Computed values

Formula; Symmetry; Functional; Remark; net magnetization [μB per atom]
orthorhombic GeO2 (germanium(IV) oxide); Pbcn, No. 60; r2SCAN; -; 0.00
Ti4SnV2O15; C2/c; r2SCAN+U; -; 0.00
orthorhombic CaN5OTa3; Cmcm, No. 63; HSE06; -; 0.00
hexagonal B2MoS4; P63/mmc, No. 194; r2SCAN+rVV10; -; 0.00
hexagonal AsC2Hf2PTa2; P63mc, No. 186; r2SCAN; -; 0.00
orthorhombic Al2Fe7SiTi2; Immm, No. 71; r2SCAN; -; 0.00
cubic AlC6Cs2N6Re; Fm-3m, No. 225; r2SCAN+rVV10; -; 0.00
tetragonal Cu4S8Si5; I-4m2, No. 119; HSE06; -; 0.00
tetragonal Fe2O6S; I4/mcm, No. 140; r2SCAN+U; -; 0.00
LiMn10As4Te4; P-42m; r2SCAN; the magnetic order is undecided; 0.05
rhombohedral As2Se3 (diarsenic triselenide); R-3m, No. 166; HSE06+D3; -; 0.00
trigonal Hf3Nd3O14PbSb; P3121, No. 152; r2SCAN; 4f moments left out; 0.00
orthorhombic BRe2Ru; Cmcm, No. 63; r2SCAN; -; 0.00
gamma-trisilicon tetranitride; Fd-3m, No. 227; r2SCAN+rVV10; -; 0.00
half-Heusler AsIrZr; -; r2SCAN; -; 0.00
orthorhombic ordered CaTa0.5Nb0.5O2F; Pma2, No. 28; r2SCAN; -; 0.00